DFT results

At the r2SCAN+SOC level, the ZrAgZn<sub>2</sub>(110) surface in Fm-3m (6.8 Å thick) shows a surface energy per unit area of 1.47 J/m2.

At the DFT-r2SCAN level, the Au<sub>6</sub>Cu<sub>5</sub>In(001) surface in P2/m (6.6 Å thick) (remark: doubtful) shows a density of states within about 0.2 eV of the Fermi energy of 0.412 states/eV per atom.

According to DFT-HSE06, an As-for-Se substitution (As<sub>Se</sub>) (site 2 of 4) in a sheet of WMo<sub>2</sub>Se<sub>4</sub>Te<sub>2</sub> (1 of 12 replaced) has a computed largest E<sub>g</sub> near the Fermi energy of 1.581 eV and a computed HOMO-LUMO gap of 0.000 eV.

According to DFT-PBEsol, CuZrF<sub>6</sub> in C2/m (remark: without LO-TO splitting) has a top zone-centre optical mode of 651 1/cm.

According to DFT-HSE06, Si substituting for As in RbNaPtAs2 in Cmcm (1 in 16) has a computed largest E<sub>g</sub> near the Fermi energy of 0.426 eV and a computed HOMO-LUMO gap of 0.000 eV.

According to DFT-PBEsol, the PdAu<sub>3</sub>(10-10) surface in P6<sub>3</sub>/mmc (9.8 Å thick) has an electron work function of 5.37 eV.

At the MS-B86bl level, a neutral F self-interstitial (F<sub>i</sub>) in BaO<sub>2</sub>F in R3m (supercell size: 32 atoms, reference: pure elements) (remark: doubtful: it includes the strain energy of another functional's geometry) shows an E<sub>form</sub> of -1.38 eV.

According to SevenNet-l3i5 (machine-learned potential), ordered Y<sub>3</sub>As<sub>0.5</sub>Sb<sub>1.5</sub>Bi in C2 has a S-wave velocity of the polycrystalline material of 2.038 km s⁻¹ and a Debye temperature from elastic constants of 218.7 K.

According to DFT (LDA), the Zn<sub>2</sub>GaPN<sub>4</sub>(100) surface in I-4 (11.1 Å thick) has an ionization energy of 6.54 eV.

According to r2SCAN+SOC, the Zr<sub>2</sub>AuZn(110) surface in P4/mmm (4.4 Å thick) has a density of states within about 0.2 eV of the Fermi energy of 1.741 states/eV per atom.

At the DFT-PBEsol level, a Sb-for-Ni substitution (Sb<sub>Ni</sub>) in A15 V<sub>3</sub>Ni (1 of 8 replaced) shows a density of states within about 0.4 eV of the Fermi energy of 1.282 states/eV per atom.

According to DFT-PBEsol, IrPt<sub>2</sub>PdSi<sub>4</sub> in Pm has a density of states within about 0.4 eV of the Fermi energy of 0.231 states/eV per atom.

According to PET-OMAD-S (machine-learned potential), a Cu-for-Au substitution (Cu<sub>Au</sub>) (5-fold site) in YAu<sub>2</sub>Al<sub>4</sub>Si in P4/nmm (1 of 8 replaced) has an energy of substitution of 0.79 eV.

At the DFT (LDA) level, the WRhPt(100) surface in I4mm (5.5 Å thick) (remark: doubtful: it includes the strain energy of another functional's geometry) shows a surface energy per unit area of 3.34 J/m2.

At the DFT-r2SCAN level, Hg substituting for Ag in Ag3AsO4 in P-43n (8.33% Hg) shows a unit cell dimension a of 6.162 angstrom, an average distance from the impurity site to the 4 nearest atoms of 2.397 angstrom and a ΔV<sub>atom</sub>/V<sub>atom</sub> of 1.108 %.

According to DFT-PBEsol, a neutral Cd self-interstitial (Cd<sub>i</sub>) in CsCd<sub>4</sub>P<sub>3</sub> in P4/mmm (supercell size: 32 atoms, reference: pure elements) has an E<sub>form</sub> of 2.01 eV.